DFT results

At the PBEsol level, the band of the Si-O stretch of OH bonded to Si (mixed with the motion of the slab's own bonds; bend of OH bonded to Si; the lower in wavenumber of 2 such; one mode per cell) at the reacting site before the step Zn-O-H* + Hf(NMe2)4 → Zn-O-Hf(NMe2)3* + HNMe2 (earlier: ZnMe2 binds at O-H and loses Me as CH4, then H2O replaces the grafted group's Me with OH, releasing CH4) on α-cristobalite SiO2(101) with 4.9 single silanols per nm² (1.6 nm² cell) (remark: such values missed their lab check in r2SCAN+rVV10) shows a harmonic wavenumber of 894 cm-1.